First-principles data

At the ωB97M-V/SMD//B3LYP-D4 level, the third transition state in the aqueous cleavage of the Si-H bond of SiH(GeH3)2-H (a cluster model of SiGe) by water (helped by NH3) (3 further explicit waters, etchant at 1 mol/L, associative path; at this point: H transfer) shows an IAO atomic charge at the Si centre of 0.77 e and a leaving H atom charge (IAO) of -0.44 e.
At the ωB97M-V/SMD//B3LYP-D4 level, the fourth transition state in the aqueous cleavage of the Si-Si bond of SiF2-Si on an edge of a ten-atom cage cut from silicon and capped with H, as on a (100) face (a cluster model of silicon) by F⁻ with NH4⁺ (3 further explicit waters, etchant at 1 mol/L, its parts already together, associative path; at this point: H transfer) shows an IAO atomic charge at the Si centre of 1.67 e and a leaving Si atom charge (IAO) of -0.25 e.
According to ωB97M-V/SMD//B3LYP-D4, intermediate 2 for HF2⁻/NH4⁺ cleavage of the Si–Ge bond in SiH2(OH)–GeH3, a cluster model of SiGe, in water (3 further explicit waters, etchant at 1 mol/L, its parts already together, associative path; at this point: with the bond broken and a new group on the center) has an IAO atomic charge at the Si centre of 1.44 e, a leaving Ge atom charge (IAO) of -0.34 e and a WBI(Si–F, new bond) of 0.59.
At the ωB97M-V/SMD//B3LYP-D4 level, the intermediate in the aqueous cleavage of the Si-Si bond of SiH(OH)-Si on an edge of a ten-atom cage cut from silicon and capped with H, as on a (100) face (a cluster model of silicon) by water (helped by NH3) (3 further explicit waters, etchant at 1 mol/L, direct path with no adduct; at this point: with the bond broken and a new group on the center) shows an IAO atomic charge at the Si centre of 1.22 e and a leaving Si atom charge (IAO) of -0.41 e.
According to ωB97M-V/SMD//B3LYP-D4, the third transition state in the aqueous cleavage of the Si-Si bond of Si(OH)F-Si on an edge of a ten-atom cage cut from silicon and capped with H, as on a (100) face (a cluster model of silicon) by HF2⁻ with NH4⁺ (3 further explicit waters, etchant at 1 mol/L, its parts already together, associative path; at this point: 2 H transfers) has an IAO atomic charge at the Si centre of 1.64 e and a leaving Si atom charge (IAO) of -0.30 e.